r²SCAN+U gives La4MgMo2O12 (R-3) a magnetization M of 0.0 μB per atom.

r2SCAN gives tetragonal AgCuCdSiS4 (I-4, no. 82) a highest principal lattice thermal conductivity (LTC) at 300 K from an r2SCAN phonon BTE calculation of 1.78 W/m·K.

r²SCAN+rVV10, calibrated gives tetragonal Ba4SnS5 (I4/m, no. 87) an IS (119Sn) of 3.97 mm/s.

Meep, on r²SCAN with the gap of HSE06 predicts that tetragonal Ga2SiSe (I-42d, no. 122) has an ER of the wire-grid polarizer (WGP) at 193 nm of 20.5 dB and a TM transmittance of the wire-grid polarizer at 193 nm of 35 %.

r2SCAN gives Li2TcF6 (P42/mnm) a V/N of 11 Å3/atom.

AMSET without the carriers' screening of phonons (r²SCAN's bands fitted to HSE06's, with spin-orbit coupling) predicts that hexagonal La3AgSnS7 (P63, no. 173) has an electron mobility at 900 K (AMSET) of 2 cm²/Vs, a maximum n-type power factor at 900 K (AMSET) of 3.6 μW/(cm K²), a thermoelectric power from AMSET for 10¹⁹ electrons/cm³ at 900 K of -500 uV/K, a maximum figure of merit zT under electron doping at 900 K using an assumed lattice thermal conductivity of 0.30, an electron mobility μ_e at 900 K along the second-highest-mobility axis (AMSET) of 1 cm²/Vs and an intrinsic electron–polar-phonon scattering rate at 900 K of 522.7 per ps.

HSE06+D3 predicts that monoclinic LaV3O9 (P21/m, no. 11) has a magnetization M of 0.0 μB per atom.

PBEsol, with the gap widened to HSE06's predicts that trigonal SrBi2O6 (P-31m, no. 162) has an electronic part of the relative permittivity after widening the bandgap to that of HSE06 of 3.8 and a static dielectric constant ε_0 with a scissor correction to the HSE06 gap of 11.1.

r²SCAN+D4 gives Sb8Se3 (R-3m) a ⟨ε_2^inter⟩ (λ = 800–2500 nm) of 25.4.

r²SCAN+rVV10 predicts that trigonal ordered Mg0.5Hg0.5Se0.5S0.5 (P3m1, no. 156) has a ρ_calc of 5.41 g cm⁻³, a formation energy with respect to competing phases of 133 meV/atom and a cohesive energy of the solid of 2.93 eV/atom.

r2SCAN predicts that the (103) surface of ThIr2Si2 (P4/nmm) has a surface formation energy of 1.8 J m-2.

r2SCAN predicts that the (110) surface of Gd2RhIr (Fm-3m) has a vacuum work function of 3.5 eV.

PBEsol gives NaCl-type gallium nitride (temperature: 300, grain: 50) a lattice thermal conductivity κ_l parallel to c at T = 300 K from Boltzmann transport calculations with the PBEsol functional of 8.86 W/m·K. In the lab, GaN (P63mc) shows a thermal conductivity of 2 W/(cm K), or 200 W/(m K) (single crystal, 1e+18 carriers per cm³, along c, 298 K, n-type, laser flash).

PBEsol predicts that orthorhombic La5Bi4Se (Immm, no. 71) has a shear modulus G of 30 GPa and an E-modulus of 77 GPa.

r²SCAN+rVV10 gives Sn4As3 (I-43d) an unscreened plasma frequency along a of 3.85 eV, an ω_p (E ∥ b) of 3.85 eV, an ω_p (E ∥ c) of 3.85 eV and a largest principal value of the plasma frequency tensor of 3.85 eV.

PBEsol predicts that orthorhombic Ti2Nb3B6 (Cmmm, no. 65) has a resistivity of a square wire of width 8 nm at 300 K of 25.5 μΩ-cm.

r2SCAN gives the (101) surface of Ba6Y2Ga4O15 (P2/c) (remark: perhaps lowered by a distortion) a surface formation energy of 0.9 J m-2.

Ziman's formula (on r²SCAN's electron-phonon coupling, with PBEsol's spin-orbit correction) predicts that trigonal SrLa2Te3 (P-3m1, no. 164) has a d ln ρ_e-ph/dT at T = 300 K (r2SCAN, SOC-corrected where applicable) of 0.342 % per K.

r2SCAN predicts that hexagonal NdCo4B (P6/mmm, no. 191) (remark: 4f moments left out; the magnetic order is undecided) has a magnetization M of 0.7 μB per atom. In experiments on it, the saturation moment per atom is 0.967 μB.

HSE06 predicts that triclinic KNd(SO4)2 (P-1, no. 2) (remark: 4f levels left out) has a calculated minimum direct band gap of 7.62 eV.

r2SCAN predicts that the (031) face of orthorhombic BaZnTe2O7 (Ama2, no. 40) has a surface formation energy of 0.8 J m-2.

r²SCAN+rVV10 predicts that trigonal Ti2NbO6 (P-31m, no. 162) has a transport spin polarization (negative if minority spins dominate) of 98 %, an rms Fermi velocity of 1.58 10⁵ m/s, a smallest principal plasma frequency of 1.45 eV, a resistivity–mean free path product of 25.6 10⁻¹⁶ Ω m², a ρλ along the best axis of 16.1 10⁻¹⁶ Ω m² and a product of bulk resistivity and mean free path along the least favourable axis of 36.4 10⁻¹⁶ Ω m².

r²SCAN+rVV10, with independent particles gives BiIn2Se3 (Immm) an Im(ñ) of the film at 193 nm of 1.54 and a n_film(193 nm) of 1.10.

r²SCAN+U predicts that monoclinic SrCu(SeO3)2 (C2/c, no. 15) has a largest atom-resolved magnetic moment of 0.69 Bohr magnetons, a J_s of 0.00 T and an energy advantage of parallel spin alignment over the best alternative arrangement of -4 meV per magnetic atom.

HSE06 predicts that Ga7AlN8 (P3m1) has a calculated electronic band gap of 3.5 eV.

HSE06 predicts that CaTm2O4 (Pnma) (remark: 4f levels left out) has a calculated electronic band gap of 5.4 eV.

r²SCAN, from the optical spectrum gives orthorhombic NbNiP2 (Pnma, no. 62) a free-carrier plasma energy of 2.78 eV.

HSE06 gives rhombohedral ordered Mg0.5Hg0.5O (R-3m, no. 166) (temperature: 300) a BTE-calculated κ_latt in the direction of easiest heat flow at 300 K (DFT-HSE06) of 25.85 W/m·K, a directionally averaged lattice thermal conductivity κ_L of the isotopically pure crystal at 300 K from the HSE06 phonon BTE of 17.94 W/m·K, a Γ_4ph/Γ_total of heat-carrying modes (300 K, BTE, HSE06) of 7.5 %, a phonon mean free path at 50% cumulative lattice thermal conductivity at 300 K (BTE, HSE06) of 37.2 nm, a lattice thermal conductivity κ_a at 300 K (Boltzmann transport, HSE06 hybrid functional) of 13.52 W/m·K and a lattice contribution to the thermal conductivity along b at 300 K (Boltzmann transport, HSE06 hybrid functional) of 13.52 W/m·K.

MPB, on r²SCAN with the gap of HSE06 gives NaAs (P21/c) a minimum center-to-center spacing of two waveguides at a wavelength of 1310 nm of 951 nm.

linear response in r²SCAN predicts that tetragonal CoNiSi4 (P4/mmm, no. 123) has a λ_e-ph of 0.22.

r2SCAN predicts that cubic K2Sn2O3 (I213, no. 199) has an optical dielectric constant calculated with r2SCAN of 4.73.

HSE06 gives LuZn3GaO6 (R3m) a magnetization M of 0.0 μB per atom.